We ran DFT-HSE06 on a nanosheet of B4PN3 and found that its electron affinity χ is 1.9 eV.

We ran PW91 on the wurtzite CdTe(10-10) surface in P63mc (d_slab = 7.9 Å) and found that its electron affinity χ is 3.9 eV. When CdTe (zinc blende, F-43m) is measured, the electron affinity is 4.3 eV.

We ran r2SCAN+rVV10 on a nanosheet of ordered W0.5Mo0.5Se2 in Pmmn (1-layer-thick film) and found that its electron affinity χ is 3.8 eV.

When the (0001) surface of Sc2O3 in P-3m1 (11.1 Å film) is calculated with DFT-r2SCAN, the electron affinity χ is 3.0 eV.

We ran DFT-PBEsol on the BaCdPF(100) surface in P4/nmm (d_slab = 6.4 Å) and found that its electron affinity χ is 3.0 eV.

When the ScZnInO4(11-20) surface in R3m (d_slab = 8.5 Å) is calculated with DFT-HSE06, the electron affinity χ is 2.9 eV.

We ran PBE+D3 on a nanosheet of ordered SnSe0.75S1.25 in Cm (1-layer-thick film) (remark: doubtful) and found that its electron affinity χ is 5.3 eV.

We ran PBE+D3(BJ) on a nanosheet of ordered W0.5Mo0.5S1.5Se0.5 in Pm (3-layer stack) (remark: doubtful) and found that its electron affinity χ is 5.1 eV.

When a (010) film of Ga2AlAsSb2 (about 9 Å thick ({100} on the underlying tetragonal axes), with P for the outermost As) is calculated with DFT (LDA), the electron affinity χ is 4.2 eV.

We ran DFT (LDA) on a nanosheet of Al2Ga4Se3S3 and found that its electron affinity χ is 3.9 eV.

We ran DFT-r2SCAN on the (110) surface of CuSi2N3 in Cmc21 (4.7 Å film) and found that its electron affinity χ is 2.5 eV.

When the In2AlN3(100) surface in Cmc21 (d_slab = 5.1 Å) is calculated with DFT-PBE, the electron affinity χ is 4.5 eV.

When the wurtzite GaSb(11-20) surface (d_slab = 8.6 Å) is calculated with DFT-r2SCAN, the electron affinity χ is 3.8 eV. In experiments on GaSb (cubic, F-43m), the electron affinity is 4.06 eV (300 K).

When a sheet of Bi4S3Se3 in Pm (1 layer) is calculated with rVV10, the electron affinity χ is 4.5 eV.

When a nanosheet of WSTe in Cm (1-layer-thick film) is calculated with PBE+D3(BJ) (remark: doubtful), the electron affinity χ is 3.2 eV.

We ran DFT-r2SCAN on a nanosheet of AsSbCl3I3 (remark: doubtful) and found that its electron affinity χ is 3.9 eV.